Computed values

Q: What does DFT (PBEsol) give for Pd5Mn2Sb (space group I4/mmm) (remark: not the ground state)?
A: The formation energy is -0.26 eV per atom.

Q: What does r²SCAN+rVV10 give for Y4Ni2ZnGa (space group R-3m)?
A: The formation energy is -0.41 eV per atom.

Task: estimate the DFT (PBEsol) result for BiCu₂Ca₂Sb (space group P-4m2, no. 115).
Answer: formation energy -0.56 eV per atom

Q: What does r²SCAN-L give for SnCu₇ (space group Fm-3m, no. 225)?
A: The formation energy is 0.06 eV per atom.

Task: estimate the r2SCAN meta-GGA result for CrAgTe4 (space group P2/m) (remark: doubtful: it includes the strain energy of another functional's geometry).
Answer: formation energy -0.17 eV per atom

Q: What does r2SCAN meta-GGA give for Al₃Co₄Nb₂ (space group P-3m1, no. 164)?
A: The formation energy is -0.36 eV per atom.

Q: What does r2SCAN meta-GGA give for Pd₂Pt₇ (space group P-62m, no. 189)?
A: The formation energy is 0.08 eV per atom.

Task: estimate the r2SCAN meta-GGA result for Al₂Ga₃Ti₃ (space group Pmmm, no. 47).
Answer: formation energy -0.48 eV per atom

Q: What does WC give for Ni₂Ag₇ (space group I4/mmm, no. 139) (initial symmetry I4/mmm) (remark: doubtful: it includes the strain energy of another functional's geometry)?
A: The formation energy is 0.14 eV per atom.

Q: What does N12 give for VZr₂HfN₄ (space group Cm, no. 8) (remark: doubtful: it includes the strain energy of another functional's geometry)?
A: The formation energy is -1.46 eV per atom.

Q: What does SOGGA give for Sc₅As₄Se (space group I4/m, no. 87) (remark: doubtful: it includes the strain energy of another functional's geometry)?
A: The formation energy is -1.47 eV per atom.

Task: estimate the r²SCAN+D3(BJ) result for C₃Se₂ (space group Cmce, no. 64).
Answer: formation energy 0.81 eV per atom